First-principles data

## Bi1 La1 Mg2 O6 (#146)
r2SCAN meta-GGA results
density: 6.508 g/cm³
mean distance to the nearest neighbour: 2.082 Å
lattice constant a: 5.494 Å
lattice constant c: 14.42 Å
mean distance from the La site to its 6 nearest neighbours: 2.476 Å

## ordered GaP₀.₄As₀.₂Sb₀.₄ (#119), (001) plane strained biaxially by -3%
HSE06 hybrid DFT results
calculated smallest direct gap: 1.092 eV

## O6 Sc1 Ta1 Zr1 (#102), at 15 GPa
r2SCAN meta-GGA results
lattice constant a: 4.691 Å
lattice constant c: 9.413 Å
density: 6.625 g/cm³
mean distance to the nearest neighbour: 1.983 Å
shortest distance from Zr to its first shell of neighbours: 2.041 Å
longest distance from Zr to its first shell of neighbours: 2.081 Å

## Cr1 Lu1 Rh6 (#123)
r2SCAN meta-GGA results
elastic constant C33: 339.0 GPa
elastic constant C44: 138.8 GPa
Poisson's ratio (Hill average): 0.271
longitudinal speed of sound in a polycrystal: 5.658 km/s
transverse speed of sound in a polycrystal: 3.170 km/s
elastic Debye temperature: 431.7 K